clean (100)-oriented TiN surface, reaction [C4H11O3Si]* + Ru(tmm)(CO)3 → [C4H11O3Si]Ru(tmm)(CO)2* + CO (Ru(tmm)(CO)3 = tricarbonyl(trimethylenemethane)ruthenium) at a full inhibitor layer of butyltrihydroxysilane (bound by Si(nBu)(OH)3 → SiC4H11O3* + ½ H2; 5.6 per nm²), at a gas pressure of 10 Pa, in a 1.78 nm² simulation cell by transition-state theory on rev-vdW-DF2//r2SCAN+rVV10 (remark: not checked against measurements; from a constrained structure, not a true saddle; with estimated vibrations) → log10 of the reaction probability per collision (250 °C) -84.6
aqueous oxidation of the Ge-Ge bond of GeH3-GeH3 (a cluster model of germanium) by peracetic acid, +3 explicit H2O, 1 M etchant, 1-step oxidation by ωB97M-V/C-PCM//B3LYP-D4 (remark: this method missed its lab check; B3LYP-D4 and ωB97M-V disagree, so the saddle may be misplaced; probably too high, as this functional overestimates saddles with a long O-O bond; ωB97M-V's barriers for Ge and SiGe are far above those from measured etch rates) → Gibbs energy barrier at 25 °C (largest rise from the reactants or any minimum reached first) 163.2 kJ/mol, log10 of the Eyring rate per bond in s⁻¹ (25 °C, 1 mol/L of etchant) -15.8
isolated neutral Cl–K diatomic system, lowest electronic state found, head-on collision, vs. center-of-mass energy by scalar-relativistic LDA (remark: not checked against measurements) → distance of closest approach (at 1 eV) 1.799 Å, distance of closest approach (at 3 eV) 1.720 Å, distance of closest approach (at 10 eV) 1.537 Å, distance of closest approach (at 30 eV) 1.256 Å, distance of closest approach (at 100 eV) 0.960 Å, distance of closest approach (at 300 eV) 0.706 Å
substrate-free ZrO2 film 6 cation layers thick, cut parallel to the (010) plane of the monoclinic P21/c crystal, nothing adsorbed on either face by r2SCAN+rVV10 (remark: not checked against measurements; the k-mesh can miss a band edge) → ionisation energy (mean of both faces) 8.17 eV, electron affinity (mean of both faces) 4.15 eV, calculated band gap (counting any surface states) 4.01 eV
silicon carbide (SiC) [P63mc], As substituting for Si at the (0001) single Shockley-type stacking fault, (3,1) in Zhdanov notation,, 4H polytype, Zhdanov symbol read towards the Si-terminated face, charge state q = +1 by HSE06 on r2SCAN geometries (VASP) (remark: not checked against measurements; uncertain by about 0.005 eV from the potential step across the fault) → segregation energy (on the site nearest the fault plane, negative if bound, from the bulk's hexagonal site, from the side of the polar fault on which the guest's energy is lower) 0.025 eV, segregation energy (on the lowest site near the fault, negative if bound, from the bulk's hexagonal site, from the side of the polar fault on which the guest's energy is lower) -0.003 eV
clean Ru(0001) surface, reaction HfCp(NMe2)3 → C11H22HfN3* + H* (by C-H scission; HfCp(NMe2)3 = (cyclopentadienyl)tris(dimethylamido)hafnium) at a full inhibitor layer of butylamine (bound by BuNH2 → C4H10N* + ½ H2; 2.5 per nm²), less one molecule per cell,, 1.57 nm² of surface per supercell by r2SCAN+rVV10 (remark: an unconfirmed saddle) → reacting C-H distance at the transition state 1.47 Å, reacting H-Ru distance at the transition state 1.68 Å, reacting C-Ru distance at the transition state 2.08 Å
the gas-phase ion-pair formation e⁻ + BMe(OMe) → B(OMe)⁺ + CH3⁻ + e⁻ by r2SCAN-D4//ωB97X-D3(BJ) (remark: not checked against measurements) → thermochemical threshold energy at 0 K 11.37 eV
OH-terminated amorphous Al2O3 (7.2 OH nm⁻²), HfCl4 adsorbed on a full inhibitor layer of acetic acid (bound by AcOH + OH* → C2H3O2* + H2O; 5.4 per nm²), 1.11 nm² of surface per supercell by transition-state theory on r2SCAN+rVV10 (remark: not checked against measurements; one patch of a glass that a learned potential made; the reference layer relaxed to a lower form; the slab has a lower form; with estimated vibrations) → Arrhenius activation energy of molecular desorption (250 °C) 1.80 eV, log10 of the prefactor of molecular desorption in s⁻¹ (250 °C) 18.7, log10 of the rate constant of molecular desorption in s⁻¹ (150 °C) -2.7, log10 of the rate constant of molecular desorption in s⁻¹ (250 °C) 1.4, log10 of the rate constant of molecular desorption in s⁻¹ (350 °C) 4.2
Pca2₁ HfO2 with 6.25% Al on cation sites, compensated by vacancies on 1.56% of O sites, (111) layer strained biaxially by +1%, random alloy modelled by a single Hf30Al2O63 SQS, no domain walls, long axis as 1 and polarization direction as 3, fluorite taken as the nonpolar reference by PBEsol (remark: not checked against measurements) → elastic constant C44 75 GPa, elastic constant C55 56 GPa, elastic constant C66 102 GPa
beta-silicon nitride [P63/m], O_{i}–Al_{Si} pair, charge +1, spin 1, about C1 symmetry, nucleus: N with 2 Si at 1.77 to 1.78 Å and 1 Al at 1.88 Å, with the most spin by DD-PBE0 on HSE06 geometries → isotropic ¹⁴N hyperfine coupling a 11.6 MHz, axial ¹⁴N hyperfine coupling b (A∥ = a + 2b) 16.5 MHz, quadrupole coupling eQVzz/h of ¹⁴N 3.71 MHz, net spin on the atom (in its Voronoi cell) 0.663 electrons
alpha-quartz germanium dioxide, point defect Va_{O}, charge 0, atom: O with 2 Ge at 1.75 to 1.77 Å, 2.9 Å from the defect by r2SCAN ΔSCF (remark: such values missed their lab check) → core-level O 1s binding-energy shift (relative to the perfect crystal) -0.35 eV, initial-state part of the O 1s shift (relative to the perfect crystal) -0.21 eV, final-state (screening) part of the O 1s shift (relative to the perfect crystal) -0.14 eV
(Zn, Si)-codoped w-AlN with Zn on 4.17% and Si on 4.17% of cation sites, 0 GPa, one Al44Zn2Si2N48 quasirandom supercell, lowest of the unconstrained ferroelectric switching paths found, 48 formula units by LDA (remark: not checked against measurements) → switching barrier 93.6 meV per formula unit
amorphous In-Ga-Zn-O (In:Ga:Zn = 3:1:2), O atom (bonded to 3 In and 1 Zn at 2.07 to 2.31 Å), pristine, quenched model 2 by LAK on r2SCAN geometries (remark: such values missed their lab check; a learned potential made the glass; the sign means little, as η is near 1) → quadrupole coupling C_Q of ¹⁷O -2.45 MHz
polar orthorhombic (Pca21) ZrO2 with Ca on 3.12% of the cation sites and compensating vacancies on 1.56% of the O sites, clamped to the polar phase's (001) plane at -1% biaxial strain, in its own lowest orientation, one quasi-random Zr31CaO63 cell by r2SCAN+rVV10 (remark: not checked against measurements) → energy relative to the polar Pca21 film 0.0 meV per formula unit
single Mg atom on freestanding 1T-TiS2 monolayer with one S vacancy in the top S layer, relaxed adsorption geometry, approach from above, periodic sheet of 47 atoms by r2SCAN+rVV10 → work function (on the atom's side) 5.15 eV
a-InGaZnO4, O atom (bonded to 1 Ga and 2 Zn; 2.76 Å from the defect) at interstitial H (charge +1; as a hydroxyl; nearest metals In at 2.6 Å, In at 2.7 Å, Ga at 3.0 Å, Ga at 3.0 Å and Zn at 3.4 Å) by r2SCAN (remark: such values missed their lab check; a learned potential made the glass) → quadrupole coupling C_Q of ¹⁷O 5.98 MHz, field-gradient asymmetry η 0.31
Nb at the bcc Mo Σ5 (210)[001] symmetric tilt GB, areal solute density 1/0.89 nm⁻² by PBEsol (remark: only its sign in r2SCAN was checked against measurements) → Rice-Wang change in the work of separation per solute atom (negative if embrittling) (solute left where the cleavage finds it) 0.04 eV
Cl⁺ fragment ion production via e⁻ + PtCl2(CO) → PtCl(CO) + Cl⁺ + 2e⁻ in the gas phase by B2GP-PLYP-D3(BJ)//ωB97X-D3(BJ) (remark: not checked against measurements) → thermochemical threshold energy at 0 K 15.42 eV
Nb doping on the Al site in an amorphous Al2O3 capacitor stack with Mo(110) electrodes on both sides, interface 1, 2.4 Å from the electrode's outer plane, site bound to 4 O, 8.9×10¹³ /cm² by r2SCAN (remark: one site in one model; includes another atom's leaving its site; includes a wider rearrangement of the stack; not checked against measurements) → formation energy at the electrode's Fermi level (against bcc Nb and fcc Al) 0.86 eV
LaPd2Ga [Pnma], r²SCAN geometry, cell setting with c < b < a by r2SCAN+SOC + Boltzmann transport with a constant mean free path (remark: the same calculation in r2SCAN missed its lab check; a component's sign depends on the scattering that is assumed) → ordinary weak-field Hall coefficient at 295 K (negative if electron-like) (field along a) 5.80 ×10⁻¹⁰ m³/C, ordinary weak-field Hall coefficient at 295 K (negative if electron-like) (field along b) -1.25 ×10⁻¹⁰ m³/C, ordinary weak-field Hall coefficient at 295 K (negative if electron-like) (field along c) 0.722 ×10⁻¹⁰ m³/C, ordinary weak-field Hall coefficient at 295 K (negative if electron-like) (averaged over directions) 1.76 ×10⁻¹⁰ m³/C
monoclinic HfO2 [P21/c], Ta on Hf's site, net spin 0 μB at charge +1 and 1 μB at charge 0 by HSE06 (remark: the host also self-traps holes; such values missed their lab check) → emission width at 0 K (hole capture at charge 0) 0.55 eV
amorphous SiO2 with 4.1 OH per nm², RuO4 adsorbed, 1.45 nm² cell by transition-state theory on optB88-vdW//r2SCAN+rVV10 (remark: not checked against measurements; one patch of a glass that a learned potential made; the slab has a lower form) → Arrhenius activation energy of molecular desorption (250 °C) 0.59 eV, log10 of the rate constant of molecular desorption in s⁻¹ (150 °C) 8.2, log10 of the rate constant of molecular desorption in s⁻¹ (250 °C) 9.5, log10 of the rate constant of molecular desorption in s⁻¹ (350 °C) 10.4, log10 of the rate constant of molecular desorption in s⁻¹ (450 °C) 11.1
hydrogen-covered Si0.25Ge0.75 (001) surface with 2×1 periodicity, apart from the reaction site, reaction Si2H6(g) → SiH3* + SiH3* (dissociative adsorption) at the two atoms of one dimer (bare Si and bare Si), slab model with a 2.51 nm² lateral cell by transition-state theory on r2SCAN+rVV10 (remark: this method missed its lab check on barriers; one random arrangement of the alloy) → log10 of the rate of crossing the barrier in s⁻¹ (from the gas at 1 Torr, per free site, 300 °C) 0.7, log10 of the rate of crossing the barrier in s⁻¹ (from the gas at 1 Torr, per free site, 400 °C) 0.9, log10 of the rate of crossing the barrier in s⁻¹ (from the gas at 1 Torr, per free site, 500 °C) 1.0, log10 of the rate constant of crossing the barrier in s⁻¹ (from the adsorbed state, 300 °C) 8.2, log10 of the rate constant of crossing the barrier in s⁻¹ (from the adsorbed state, 400 °C) 8.8, log10 of the rate constant of crossing the barrier in s⁻¹ (from the adsorbed state, 500 °C) 9.3
hydroxylated hexagonal La2O3(0001), with 10.0 OH per nm², Si atom (in C3H9Si; bonded to 3 C, and to O of the surface) of the adsorbed product of the step O-H* + SiMe3(NMe2) → O-SiMe3* + HNMe2, coverage 0.83 per nm² by r2SCAN on r2SCAN+rVV10 geometries (remark: one of several forms of this termination; the surface is metastable, as it has a lower form; the product may have lower forms; a little less sure, as it converged slowly) → Bader charge of Si (with the core hole, counting its charge) 2.28 e, adsorbate's gain of Bader electrons with the core hole (which overstates the charge transfer) 0.26
W(110) with 1/4 ML of substitutional Ga in the topmost layer by PBEsol (remark: the added element's arrangement is assumed) → work function 4.77 eV
zinc blende indium arsenide [F-43m], point defect Si_{i}, defects of charge +2 at 1 × 10²⁰ cm⁻³, no scattering by free electrons or holes by HSE06 (partly with r2SCAN force constants) + T-matrix and Boltzmann transport (remark: the same calculation in r2SCAN missed its lab check on dopants that give free carriers; the defect's scattering is probably a little low) → lattice thermal conductivity at 300 K (free paths limited by boundaries to 20 nm) 2.55 W/(m K), lattice thermal conductivity at 300 K (free paths limited by boundaries to 100 nm) 5.07 W/(m K), lattice thermal conductivity at 300 K (free paths limited by boundaries to 1000 nm) 10.7 W/(m K)
Si3H8(ads) → SiH3SiH2(ads) + SiH3(ads) on Si-terminated t-WSi2(112) by rev-vdW-DF2 (remark: this method missed its lab check) → activation barrier from the adsorbed reactant 0.51 eV, energy of the transition state relative to the gas-phase reactant -0.04 eV
gas-phase protolysis MoO2Cl2 + CH3CH(CH3)OH → MoO2(CH3CH(CH3)O)Cl + HCl by r2SCAN-D4//ωB97X-D3(BJ) (remark: the same calculation in ωB97M-V missed its lab check on activation energies) → activation enthalpy at 298 K (from separated reactants, singlet path) 6.3 kJ/mol
Si28B6P4O75 glass (a borophosphosilicate with Si, B and P in the atomic proportions 14:3:2), reaction Si-O + NH3 → Si-NH2 + H-O of one molecule with one Si-O bond, one bond chosen as representative, 1.61 Å long, coordination 4 O at the attacked Si and 2 Si at the leaving O, angle at that O 150° by PBE0-D3(BJ) on r2SCAN+rVV10 geometries (remark: the same calculation in r2SCAN+rVV10 missed its lab check on reaction energies; the glass is a bond-switching model) → reaction energy (from the free gas and the empty glass, negative if favourable) 0.90 eV
amorphous In-Ga-Zn-O (In:Ga:Zn = 2:1:1), In atom (bonded to 5 O; 3.88 Å from the defect) at an O vacancy (charge 0; the missing O was bonded to 3 In and 1 Ga; nearest metals In at 1.5 Å, In at 1.9 Å, Ga at 2.4 Å, In at 2.8 Å and Zn at 3.2 Å) by LAK on r2SCAN geometries (remark: such values missed their lab check, which had only other elements; a learned potential made the glass; includes a lasting rearrangement of the glass) → quadrupole coupling C_Q of ¹¹⁵In 216 MHz
β-Ga2O3 [C2/m], Sn on Ga's site next to interstitial O, charge -1, on the O site with 3 Ga at 1.84 to 1.94 Å and the Ga site with 6 O at 1.94 to 2.07 Å by r2SCAN (remark: such values missed their lab check, which had only other elements) → initial-state Ga 2p binding-energy shift from the perfect crystal (one atom 1.9 Å from the defect's centre) -0.48 eV, initial-state Ga 2p binding-energy shift from the perfect crystal (one atom 2.5 Å from the defect's centre) -0.22 eV, initial-state Ga 2p binding-energy shift from the perfect crystal (one atom 2.9 Å from the defect's centre) -0.66 eV, initial-state Ga 2p binding-energy shift from the perfect crystal (one atom 3.1 Å from the defect's centre) -0.41 eV
Si(100)-(2×1) with coadsorbed NH2 and H (one pair per dimer, all NH2 along one edge of the dimer row), band of the Si-H stretch of SiH bonded to three Si (3 modes per cell) at the reacting site before the step N-H* + HfCl4 → N-HfCl3* + HCl, computational cell 1.2 nm² in area by r2SCAN+rVV10 → harmonic wavenumber of the band's lowest mode 2122 cm-1, harmonic wavenumber of the band's highest mode 2127 cm-1